Task: estimate the r2SCAN meta-GGA result for interstitial In near the interface of amorphous SiO2 on amorphous InGaZnO4 (model 2) (0.6 Å into the amorphous SiO2 from interface 1, bonded to 6 O at charge +3, bonded to 6 O at charge +1) (remark: one site in one model; shallow levels aren't counted; includes a wider rearrangement of the stack).
Answer: stable charge across the gap of amorphous InGaZnO4 3 e